Simulation summary

* Ga2AlBN4 (P-42m), neutral N vacancy, 32-atom cell: LDA net spin magnetisation per cell 0.998 Bohr magnetons, highest spin moment of any atom 0.289 Bohr magnetons
* C1 Ge9, slab cut parallel to the (010) plane, with a thickness of about 8 Å: r2SCAN electron affinity 4.60 eV
* ScPd2Zn3 intermetallic (No. 191): vdW-DF3-opt2 formation energy per atom -0.56 eV/atom
* molybdenum vanadium oxide Mo2VO6 (No. 136): PBEsol (remark: doubtful) bulk elastic modulus 273 GPa
* La3MoO6 (R-3), neutral H interstitial, 40-atom cell: HSE06 (remark: not the ground state; doubtful: two programs disagree under PBEsol) net spin magnetisation per cell 11 Bohr magnetons
* ScNi4Cd intermetallic (No. 216), cobalt incorporated on the nickel sublattice, substituted fraction x = 1/16: PBEsol DOS within ~0.4 eV of EF 0.891 states/eV per atom, spin polarization near EF -7.07 %, net spin magnetisation per cell 0.842 Bohr magnetons
* calcium scandium antimonide CaScSb (No. 139), (100) surface plane, 8.9 Å thin film: PBEsol theoretical energy gap 0.00 eV
* rubidium magnesium chromium hydride Rb2MgCrH6 (No. 164): PBEsol C44 5.42 GPa, highest Γ-point phonon frequency of the simulation cell 1431 cm^-1, νH 0.251, longitudinal wave velocity of the polycrystalline aggregate 3.607 km s⁻¹, aggregate shear-wave velocity VS 2.080 km s⁻¹, θD^el 275.0 K
* TiAuAl intermetallic, slab cut parallel to the (11-20) plane, with a thickness of about 9 Å: MVS E_vac − EF 4.63 eV
* S4 Sn1 Te1 (No. 12), two-dimensional (2D) nanosheet, 5-layer slab: LDA harmonic mean of the directional hole effective masses 0.486 m_e
* NaCl-type radium oxide(110), 4.0 Å thin film: r2SCAN electron affinity 1.02 eV
* TaNi4Al5 intermetallic (No. 123), (110) surface plane, 8.0 Å thin film: SCAN+rVV10 (remark: doubtful) DOS within ~0.2 eV of EF 0.584 states/eV per atom